DFT results

Within GGA-PBEsol, MnIrPtGa (I4̄m2) is found to have an a-axis lattice constant of 3.970 Å and a c of 7.036 Å.

Ti2WMoC3 (P1) was studied in r²SCAN, where its a-axis lattice constant equals 3.041 Å, its b-axis lattice constant equals 5.257 Å and its c equals 5.261 Å.

Within r²SCAN, a substitutional vanadium impurity at the W site (site 5 of 5) in W₅MoIr₅Cu (Pm) (1 in 10) is found to have an a-axis lattice constant of 5.540 Å, a b-axis lattice constant of 4.431 Å, a c of 7.278 Å, an avg. dopant–NN distance (12 neighbors) of 2.723 Å and a lattice volume change on a per-atom basis of -0.641 %.

A substitutional W impurity at the Ge site (W_Ge) in C11b molybdenum digermanide (1 in 18) was studied in r²SCAN, where its a-axis lattice constant equals 3.325 Å, its c equals 8.273 Å, its avg. dopant–NN distance (10 neighbors) equals 2.712 Å and its lattice volume change on a per-atom basis equals 1.343 %.